DFT results

NiPr2⁺ (rearranged structure) + AlCl2⁻ ion-pair channel of electron collisions with AlCl2(NiPr2) in the gas phase | r2SCAN-D4//ωB97X-D3(BJ) (remark: not checked against measurements) | thermochemical threshold at 0 K: 6.78 eV
the gas-phase dissociative electron attachment e⁻ + AlH3(NCMe) → AlH2(NCMe)⁻ + H, NCMe: acetonitrile | ωB97M-V//ωB97X-D3(BJ) (remark: not checked against measurements) | thermochemical threshold at 0 K: 2.70 eV
gas-phase dissociative ionization e⁻ + Rh(EtCp) → Rh⁺ + EtCp + 2 e⁻ | PBE0-D3(BJ)//ωB97X-D3(BJ) (remark: not checked against measurements; an atom's spin-orbit lowering may be too small) | thermochemical threshold at 0 K: 10.52 eV
dissociative electron ionisation of isolated Mo(OH)2 (products: Mo(OH), OH⁺, 2 e⁻) | PBE0-D3(BJ)//ωB97X-D3(BJ) (remark: not checked against measurements) | thermochemical threshold at 0 K: 17.11 eV
the gas-phase ion-pair formation e⁻ + IrH(PF3)3 → Ir(PF3)3⁺ + H⁻ + e⁻ | ωB97M-V//ωB97X-D3(BJ) (remark: not checked against measurements) | thermochemical threshold at 0 K: 10.19 eV
gas-phase dissociative ionization e⁻ + BF3(NCMe) → BF3⁺ + MeCN + 2 e⁻, NCMe: acetonitrile | r2SCAN-D4//ωB97X-D3(BJ) (remark: not checked against measurements) | thermochemical threshold at 0 K: 15.15 eV
gas-phase dissociative electron attachment e⁻ + GeMe3(OSiH3) → GeMe3 + SiH3O⁻ | ωB97M-V//ωB97X-D3(BJ) (remark: not checked against measurements) | thermochemical threshold at 0 K: 1.63 eV
gas-phase ion-pair formation e⁻ + HfCl3(OSiMe3) → HfCl2(OSiMe3)⁺ (rearranged) + Cl⁻ + e⁻ | r2SCAN-D4//ωB97X-D3(BJ) (remark: not checked against measurements) | thermochemical threshold at 0 K: 8.21 eV
gas-phase dissociative ionization e⁻ + Ge(OH)(Me-amd) → Ge(OH)⁺ + Me-amd + 2 e⁻, Me-amd: N,N'-dimethylacetamidinato | ωB97M-V//ωB97X-D3(BJ) (remark: not checked against measurements) | thermochemical threshold at 0 K: 10.40 eV
gas-phase dissociative electron attachment e⁻ + WCp(CO)(NO) → W(CO)(NO)⁻ + Cp | ωB97M-V//ωB97X-D3(BJ) (remark: not checked against measurements; a ground state's spin is unsure; spin-contaminated) | thermochemical threshold at 0 K: 3.38 eV
dissociative ionization of gaseous GeH(GeH3) into Ge(GeH3) + H⁺ + 2 e⁻ by electron impact | PBE0-D3(BJ)//ωB97X-D3(BJ) (remark: not checked against measurements) | thermochemical threshold at 0 K: 16.42 eV
gas-phase dissociative electron attachment e⁻ + Si(O)MeCl → SiMeCl⁻ + O | ωB97M-V//ωB97X-D3(BJ) (remark: not checked against measurements) | thermochemical threshold at 0 K: 5.33 eV
GeCl(NH2)⁻ + NH2 channel of dissociative attachment to GeCl(NH2)2 in the gas phase | CCSD(T)//ωB97X-D3(BJ) (remark: not checked against measurements) | thermochemical threshold at 0 K: 0.92 eV
ZrCl2(OSiH3)⁺ + Cl + 2e⁻ channel in electron ionization of gaseous ZrCl3(OSiH3) | ωB97M-V//ωB97X-D3(BJ) (remark: not checked against measurements) | thermochemical threshold at 0 K: 12.28 eV
polar dissociation of an isolated SOBr2 molecule to SOBr⁺ and Br⁻ by electron impact | PBE0-D3(BJ)//ωB97X-D3(BJ) (remark: not checked against measurements) | thermochemical threshold at 0 K: 7.88 eV
the gas-phase dissociative electron attachment e⁻ + EtCpH → EtCp⁻ + H, parent molecule: 1-ethylcyclopentadiene | B2GP-PLYP-D3(BJ)//ωB97X-D3(BJ) (remark: not checked against measurements) | thermochemical threshold at 0 K: 1.63 eV
dissociative attachment (e + LiBr → Li⁻ + Br, gas phase) | PBE0-D3(BJ)//ωB97X-D3(BJ) (remark: not checked against measurements) | thermochemical threshold at 0 K: 3.57 eV
gas-phase dissociative electron attachment e⁻ + TaCl5(thf) → TaCl4(thf)⁻ + Cl, thf: tetrahydrofuran | ωB97M-V//ωB97X-D3(BJ) (remark: not checked against measurements) | thermochemical threshold at 0 K: 2.10 eV
the gas-phase dissociative ionization e⁻ + NHSiMe3 → SiMe3 + NH⁺ + 2 e⁻, parent molecule: trimethylsilylaminyl radical | PBE0-D3(BJ)//ωB97X-D3(BJ) (remark: not checked against measurements; a ground state's spin is unsure) | thermochemical threshold at 0 K: 17.52 eV
gas-phase dissociative electron attachment e⁻ + MoOCl(NMe2) → MoOCl + NMe2⁻ | PBE0-D3(BJ)//ωB97X-D3(BJ) (remark: not checked against measurements; a ground state's spin is unsure) | thermochemical threshold at 0 K: 2.87 eV
the gas-phase dissociative ionization e⁻ + Hf(NMe2)2(OiPr) → Hf(NMe2)(OiPr)⁺ + NMe2 + 2 e⁻ | PBE0-D3(BJ)//ωB97X-D3(BJ) (remark: not checked against measurements) | thermochemical threshold at 0 K: 9.39 eV
gas-phase dissociative electron attachment e⁻ + guan → (CH3)2CHNCNCH(CH3)2⁻ + NMe2, parent molecule: the neutral radical of the N,N'-diisopropyl-2-dimethylamidoguanidinato ligand | ωB97M-V//ωB97X-D3(BJ) (remark: not checked against measurements) | thermochemical threshold at 0 K: 1.23 eV
gas-phase dissociative ionization e⁻ + SiF2(OiPr) → SiF2 + OiPr⁺ (rearranged) + 2 e⁻ | PBE0-D3(BJ)//ωB97X-D3(BJ) (remark: not checked against measurements) | thermochemical threshold at 0 K: 8.58 eV
Si(NH2) + F⁻ channel of DEA to gaseous SiF(NH2) | PBE0-D3(BJ)//ωB97X-D3(BJ) (remark: not checked against measurements) | thermochemical threshold at 0 K: 2.89 eV
gas-phase dissociative electron attachment e⁻ + n-C3F7OCF=CF2 → CF2OCFCF2⁻ + C2F5, parent molecule: perfluoro(propyl vinyl ether) | r2SCAN-D4//ωB97X-D3(BJ) (remark: not checked against measurements) | thermochemical threshold at 0 K: 1.57 eV
gas-phase dissociative ionization e⁻ + MeCpH → C6H7⁺ (SMILES [CH2]C1=CC=CC1) + H + 2 e⁻, parent molecule: 1-methylcyclopentadiene | B2GP-PLYP-D3(BJ)//ωB97X-D3(BJ) (remark: this method's mean absolute error is over its lab check's limit) | thermochemical threshold at 0 K: 10.24 eV
gas-phase dissociative ionization e⁻ + SiHMe3 → SiHMe2⁺ + CH3 + 2 e⁻ | PBE0-D3(BJ)//ωB97X-D3(BJ) (remark: not checked against measurements) | thermochemical threshold at 0 K: 10.51 eV
gas-phase EI fragmentation HNiPr2 + e⁻ → [(CH3)2CHNHCH(CH2)CH3]⁺ (rearrangement ion) + H + 2e⁻, parent molecule: diisopropylamine | B2GP-PLYP-D3(BJ)//ωB97X-D3(BJ) (remark: this method's mean absolute error is over its lab check's limit) | thermochemical threshold at 0 K: 8.48 eV
dissociative electron ionisation of an isolated HNO3 molecule into NO2⁺, neutral OH and 2 outgoing electrons, parent molecule: nitric acid | CCSD(T)//ωB97X-D3(BJ) | thermochemical threshold at 0 K: 11.56 eV
gas-phase dissociative electron attachment e⁻ + HfCpH3 → HfH3⁻ + Cp | r2SCAN-D4//ωB97X-D3(BJ) (remark: not checked against measurements; a ground state's spin is unsure) | thermochemical threshold at 0 K: 4.17 eV
the gas-phase dissociative ionization e⁻ + WOCl4(AsH3) → WOCl4⁺ + AsH3 + 2 e⁻ | r2SCAN-D4//ωB97X-D3(BJ) (remark: not checked against measurements) | thermochemical threshold at 0 K: 10.48 eV
dissociative ionization of gaseous Sc(SiH3)Cl2 into Sc(SiH3)Cl + Cl⁺ + 2 e⁻ by electron impact | r2SCAN-D4//ωB97X-D3(BJ) (remark: not checked against measurements) | thermochemical threshold at 0 K: 18.39 eV